First-principles data

formula  space group  case  functional  remark  grain-interior phonon thermal conductivity parallel to a at 100 nm grain size [W/(m·K)]  single-grain lattice thermal conductivity κl (b axis, 100 nm grain) [W/(m·K)]  c-axis lattice thermal conductivity of a single 100 nm grain [W/(m·K)]
trigonal Cu3CsS2  P-3m1  temperature: 300 K  r2SCAN+rVV10  -  1.9  1.9  1.2
tetragonal AlAgSiO4  I-4  temperature: 300 K  DFT (r2SCAN)  -  3.2  3.2  2.8
Y4AgBiS8  R3m  at 600 K  r2SCAN+rVV10  -  0.77  0.77  0.73
orthorhombic AlMnZnS4  Imma  temperature: 300 K  DFT (r2SCAN)  metallic, and in good metals electrons carry most of the heat; the lattice part leaves out scattering by electrons, so may be too high  4.0  4.4  4.4
ScP5  P21/m  at 300 K  DFT (r2SCAN)  -  5.0  7.5  7.3
orthorhombic MoIn2SbO8  Cmmm  temperature: 600 K  r2SCAN+U  -  8.1  5.1  11
NiCr2Se4  C2/m  at 600 K  DFT (r2SCAN)  -  1.4  2.4  1.9
Li3TaO4  P2/c  at 300 K  DFT (r2SCAN)  -  1.9  2.0  2.3